Calculated properties

Q: What does rVV10 give for a freestanding sheet of Sb2SSeI2 (space group Pm) (2-layer stack)?
A: The CBM effective mass is 0.25 m_0.

Task: estimate the OFR2 result for GaAlCs2C4O12 (space group P-1).
Answer: CBM effective mass 1.28 m_0

Task: estimate the DFT (PBEsol) result for SnAl2ZnN4 (space group Pm).
Answer: CBM effective mass 0.17 m_0

Task: estimate the v2-sregTM result for Rh3IrP8 (space group P1).
Answer: CBM effective mass 1.61 m_0

Q: What does HSE06 hybrid DFT give for NaSe (sodium diselenide) (space group P63/mmc)?
A: The CBM effective mass is 0.35 m_0.

Q: What does rVV10 give for Sn2MgO3 (space group Pmmn)?
A: The CBM effective mass is 0.40 m_0.

Task: estimate the r2SCAN+rVV10 result for PtTi2Se6 (space group P-31m) (remark: doubtful: the gap is so narrow that the bands may be inverted).
Answer: CBM effective mass 1.13 m_0

Q: What does TM give for LaLuO3 (lanthanum lutetium oxide) (space group P63/mmc)?
A: The CBM effective mass is 0.43 m_0.